compound; case; method; remark; mean In–host bond length in the fourth atomic layer (between the dimer rows) [Å]; mean bond length of In to its host neighbors in the ninth layer [Å]
biaxially strained (+3.0%) clean Si(001)-(2×1); neutral In atom on Si's site, surface supercell of 2.51 nm²; r2SCAN+rVV10; "a bare dimer is flat rather than buckled in some state; a structure isn't fully relaxed; on this stretched face a flat dimer may be lower; the reference has a trapped carrier, so it depends on that one's depth"; 2.58; 2.55